Simulation summary

Ni<sub>5</sub>Ge<sub>3</sub> in C2/c, No. 15 by r²SCAN -> formation enthalpy -0.27 eV atom⁻¹
ThFeCoAl in Pmma, No. 51 by r²SCAN -> formation enthalpy -0.27 eV atom⁻¹
Li2CdGeO4 in Pc by r²SCAN -> formation enthalpy -1.92 eV atom⁻¹
Y2Bi12ScIrO24 in R-3 by r²SCAN -> formation enthalpy -1.69 eV atom⁻¹